{"compound": "the reactant complex of the gas-phase oxygen transfer Ru(CH3)Cp(CO) + N2O → RuO(CH3)Cp(CO) + N2", "system": "singlet", "method": "ωB97X-D3(BJ)", "N–O distance (bond broken in the reaction) [Å]": 1.19, "Mayer bond order (MBO) of the N–O bond cleaved during the reaction": 1.45, "d(Ru–O) for the bond formed by the reaction [Å]": 2.32, "Mayer bond order of the Ru–O bond formed in the reaction": 0.19}